Compound	Symmetry	Case	Method	Remark	Result
tetragonal HfZr4N5	No. 87	under uniaxial strain of -1% in the [001] direction	PET-MAD-S 1.6 (machine-learned potential)	-	energy relative to the unstrained cell 1.848 meV/atom; uniaxial stress, positive in tension -4.955 GPa
tetragonal CuIn4	No. 139	under uniaxial strain of +2% in the [001] direction	PET-MAD-S 1.6 (machine-learned potential)	doubtful: it relaxed to a cell whose proportions differ from the given one's by over 8%	energy relative to the unstrained cell 0.577 meV/atom; uniaxial stress, positive in tension 0.472 GPa
Mg2ZnO3	P-3m1	+0.75% biaxial strain in the (0001) plane	rigid-ion Morse (force field)	-	energy relative to the unstrained cell 1.161 meV/atom; mean in-plane stress, positive in tension 2.617 GPa
rhombohedral Ni3SO6	No. 146	-0.75% (0001) biaxial strain	MACE-MPA-0 (machine-learned potential)	not the ground state	energy relative to the unstrained cell 1.527 meV/atom; mean in-plane stress, positive in tension -3.482 GPa
Al3PAsSb	P3m1	+2% uniaxial strain along [11-20]	PET-OMAD-S+D3(BJ) (machine-learned potential)	-	energy relative to the unstrained cell 2.339 meV/atom; uniaxial stress, positive in tension 1.597 GPa
orthorhombic MgZnO2	No. 31	+1.6% biaxial strain parallel to (001), zero out-of-plane strain	AM05	-	energy relative to the unstrained cell 5.500 meV/atom; mean in-plane stress, positive in tension 4.442 GPa
monoclinic Nb2Mo2CN3	No. 10	under uniaxial strain of +1% in the [010] direction	SevenNet-0 (machine-learned potential)	-	energy relative to the unstrained cell 0.587 meV/atom; uniaxial stress, positive in tension 1.751 GPa
tetragonal Sc4InN5	No. 139	+3% axial strain along [110] at fixed cross-section	PBEsol	doubtful	energy relative to the unstrained cell 10.77 meV/atom
hexagonal GST-147	-	+2.4% (0001) biaxial strain	r2SCAN+rVV10	-	energy relative to the unstrained cell 8.527 meV/atom; mean in-plane stress, positive in tension 1.751 GPa
orthorhombic BeBrCl	No. 46	+2% axial strain along [001] at fixed cross-section	r2SCAN+D3(BJ)	-	energy relative to the unstrained cell 0.173 meV/atom; uniaxial stress, positive in tension 0.263 GPa
rhombohedral NaLuS2 (sodium lutetium sulfide)	No. 166	+2.4% shear deformation between [1-100] and [11-20]	PET-OMat-S (machine-learned potential)	-	energy relative to the unstrained cell 1.575 meV/atom; shear stress 0.974 GPa
cubic Mo6CoIr	No. 200	+1.5% (111) biaxial strain	PET-OMat-S (machine-learned potential)	-	energy relative to the unstrained cell 6.937 meV/atom; mean in-plane stress, positive in tension 4.737 GPa
monoclinic Lu4Ag2LiCuS8	No. 8	-2.25% biaxial strain parallel to (001), zero out-of-plane strain	PBEsol	doubtful	energy relative to the unstrained cell 11.64 meV/atom
thortveitite (scandium disilicate)	-	+1% (001) biaxial strain	PBE	-	energy relative to the unstrained cell 1.580 meV/atom; mean in-plane stress, positive in tension 2.250 GPa
LaTaO4	Cmc21	+3.6% biaxial strain in the (001) plane, other dimensions held	WC	-	energy relative to the unstrained cell 33.23 meV/atom; mean in-plane stress, positive in tension 9.836 GPa
LiAsO3	R-3c	+1.5% biaxial strain in the (0001) plane	PBEsol	-	energy relative to the unstrained cell 1.724 meV/atom; mean in-plane stress, positive in tension 2.081 GPa
monoclinic CsLuC2O6	No. 15	under uniaxial strain of -2% in the [100] direction	PET-OMat-S (machine-learned potential)	-	energy relative to the unstrained cell 0.689 meV/atom; uniaxial stress, positive in tension -0.692 GPa
orthorhombic HfZrTi2Ge4Si4	No. 21	+1.5% axial strain along [010] at fixed cross-section	CHGNet 0.3.0 (machine-learned potential)	-	energy relative to the unstrained cell 1.969 meV/atom; uniaxial stress, positive in tension 2.523 GPa
CrMoC2	R-3m	+2% biaxial strain in the (0001) plane, other dimensions held	MACE-MPA-0 (machine-learned potential)	-	energy relative to the unstrained cell 14.21 meV/atom; mean in-plane stress, positive in tension 11.29 GPa
tetragonal Cs2SbCl6	No. 141	-4.5% biaxial strain parallel to (100), zero out-of-plane strain	PBEsol	-	energy relative to the unstrained cell 14.42 meV/atom; mean in-plane stress, positive in tension -1.833 GPa
MnP-type nickel monosilicide	No. 62	under uniaxial strain of -1% in the [010] direction	SevenNet-0 (machine-learned potential)	-	energy relative to the unstrained cell 0.090 meV/atom; uniaxial stress, positive in tension -0.212 GPa
hexagonal diamond silicon	No. 194	under uniaxial strain of +0.5% in the [1-100] direction	LDA	-	energy relative to the unstrained cell 0.267 meV/atom; uniaxial stress, positive in tension 0.876 GPa
ZrAs2	Pnma	+2.25% shear strain between [100] and [010]	PET-MAD-S 1.6 (machine-learned potential)	-	energy relative to the unstrained cell 2.626 meV/atom; shear stress 1.942 GPa
orthorhombic BiF3 (bismuth trifluoride)	No. 62	-3% (001) biaxial strain	PET-OMAD-S (machine-learned potential)	-	energy relative to the unstrained cell 9.360 meV/atom; mean in-plane stress, positive in tension -3.558 GPa